First-principles data

Task: estimate the r2SCAN result for the Al/In2AsP(001) interface.
Answer: areal energy density of the interface 0.472 J/m2

Task: estimate the r2SCAN result for the Sr/CdTe(110) interface.
Answer: areal energy density of the interface -3.60 J/m2

Task: estimate the r2SCAN result for the Sb/AlGaSb2(001) interface.
Answer: areal energy density of the interface 0.686 J/m2

Task: estimate the r2SCAN result for Lu on Cd2SeTe(001).
Answer: areal energy density of the interface -2.14 J/m2

Task: estimate the r2SCAN result for the Ti3SiC2/GaP(110) interface.
Answer: areal energy density of the interface -0.765 J/m2

Task: estimate the r2SCAN result for NbSi2 on BAs(110).
Answer: areal energy density of the interface 1.73 J/m2

Q: What does r2SCAN give for Zn on Ga2AsP(001)?
A: The areal energy density of the interface is 0.509 J/m2.

Task: estimate the r2SCAN result for CoSi on CdTe(001).
Answer: areal energy density of the interface 1.82 J/m2

Q: What does r2SCAN give for the Y/SiGe(001) interface?
A: The areal energy density of the interface is -2.07 J/m2.

Q: What does r2SCAN give for the Be/AlAs(110) interface?
A: The areal energy density of the interface is 1.78 J/m2.

Task: estimate the r2SCAN result for the ErSi/BAs(110) interface.
Answer: areal energy density of the interface -0.127 J/m2

Q: What does r2SCAN give for the Cu/CdS(000-1) interface?
A: The areal energy density of the interface is 0.842 J/m2.

Q: What does r2SCAN give for the K/Ga2AsSb(001) interface?
A: The areal energy density of the interface is -0.733 J/m2.

Task: estimate the r2SCAN result for the Mo/Ga2AsSb(001) interface.
Answer: areal energy density of the interface 1.29 J/m2

Task: estimate the r2SCAN result for the Li/BP(110) interface.
Answer: areal energy density of the interface -0.638 J/m2

Q: What does r2SCAN give for the Rh/AlGaSb2(110) interface?
A: The areal energy density of the interface is -0.900 J/m2.

Task: estimate the r2SCAN result for the Tm/AlAs(110) interface.
Answer: areal energy density of the interface -2.42 J/m2

Task: estimate the r2SCAN result for Tb on CdTe(001).
Answer: areal energy density of the interface -1.71 J/m2

Q: What does r2SCAN give for the Tb/SiGe(110) interface?
A: The areal energy density of the interface is -2.44 J/m2.

Task: estimate the r2SCAN result for the Zn/CdZnTe2(110) interface.
Answer: areal energy density of the interface 0.493 J/m2

Q: What does r2SCAN give for the Ho/BP(110) interface?
A: The areal energy density of the interface is -1.99 J/m2.

Task: estimate the r2SCAN result for the TiAl/Si(111) interface.
Answer: areal energy density of the interface 0.318 J/m2

Task: estimate the r2SCAN result for the VSi2/CdS(10-10) interface.
Answer: areal energy density of the interface 1.63 J/m2

Task: estimate the r2SCAN result for PdSi on InGaAs2(110).
Answer: areal energy density of the interface 0.671 J/m2

Q: What does r2SCAN give for the TiN/Ga2AsP(110) interface?
A: The areal energy density of the interface is 1.87 J/m2.

Task: estimate the r2SCAN result for CaSi on AlGaAs2(001).
Answer: areal energy density of the interface -0.448 J/m2

Task: estimate the r2SCAN result for Rh on Ge(110).
Answer: areal energy density of the interface -1.39 J/m2

Q: What does r2SCAN give for the Zr/ZnTe(001) interface?
A: The areal energy density of the interface is -0.407 J/m2.

Q: What does r2SCAN give for the Na/InAs(001) interface?
A: The areal energy density of the interface is -0.736 J/m2.

Q: What does r2SCAN give for Nb on CdZnTe2(110)?
A: The areal energy density of the interface is 0.714 J/m2.

Task: estimate the r2SCAN result for the Pt/AlGaSb2(001) interface.
Answer: areal energy density of the interface -2.38 J/m2

Task: estimate the r2SCAN result for Cu on BP(110).
Answer: areal energy density of the interface 1.85 J/m2